Simulation summary

compound & symmetry & system & observed & functional & formation energy per atom [eV per atom] \\
\hline
SrBiO2Br & Cmcm & - & - & HSE06 hybrid DFT & -1.98 \\
Hf$_5$Pb$_3$O & P6$_3$/mcm, No. 193 & - & - & DFT (PBEsol) & -0.61 \\
TiRuIrIn & R$\bar{3}$m, No. 166 & - & - & r2SCAN meta-GGA & -0.62 \\
PrMgPdZn$_3$ & Amm2, No. 38 & - & - & r2SCAN meta-GGA & -0.47 \\
Y$_2$GeSbS$_2$ & P$\bar{4}$m2, No. 115 & - & - & DFT (PBEsol) & -1.49 \\
ScBC & Cmcm, No. 63 & - & - & r²SCAN+rVV10 & -0.65 \\
Zr4O2N3F3 & P1 & - & - & r²SCAN+D4 & -3.10 \\
KLiSiF$_6$ & P312, No. 149 & - & - & r2SCAN meta-GGA & -3.39 \\
SrSnS$_3$ & Pnma, No. 62 & - & - & r2SCAN meta-GGA & -1.30 \\
Ti$_6$Re & R$\bar{3}$, No. 148 & - & - & r2SCAN meta-GGA & -0.09 \\
YPdIn & P$\bar{6}$2m, No. 189 & - & - & r2SCAN meta-GGA & -0.90 \\
LaY$_2$In & P4/mmm, No. 123 & - & - & r2SCAN meta-GGA & -0.33 \\
SrAuH & P-6m2 & - & - & r2SCAN meta-GGA & -0.49 \\
CaMgAl$_4$ & F$\bar{4}$3m, No. 216 & - & - & r2SCAN meta-GGA & -0.16 \\
Rb2TaO3(OH) & Cm & - & - & r2SCAN meta-GGA & -2.30 \\
NaZr$_2$S$_3$ & P$\bar{3}$m1, No. 164 & - & - & r2SCAN meta-GGA & -1.75 \\
α-zirconium sulfate & - & no spin & Zr(SO4)2 (Pnma): formation enthalpy -2217.1 kJ/mol, or -2.089 eV/atom (298 K) & r2SCAN meta-GGA & -2.04 \\
Ti$_5$AlC$_3$H & P3m1, No. 156 & - & - & r²SCAN+rVV10 & -0.85 \\
Ni6HgIn5 & Pmm2 & - & - & r²SCAN+rVV10 & -0.17 \\
monoclinic BiAlB₂O₆ & No. 5 & - & - & r²SCAN+D3 & -2.47 \\
fluorite-type CoSi2 & Fm-3m & - & formation enthalpy -24.6 kcal/mol (298 K) & r2SCAN meta-GGA & -0.40 \\
PdAg$_5$HgIn & P4/mmm, No. 123 & - & - & r2SCAN meta-GGA & -0.11 \\
AgGaS2 & C222 & - & AgGaS2 (I-42d): formation enthalpy -302.8 kJ/mol, or -0.7846 eV/atom (298 K, EMF) & r2SCAN meta-GGA & -0.62 \\
RbClO$_3$ (rubidium chlorate) & R3m, No. 160 & - & formation enthalpy -392.4 kJ/mol (298 K) & r2SCAN meta-GGA & -0.81 \\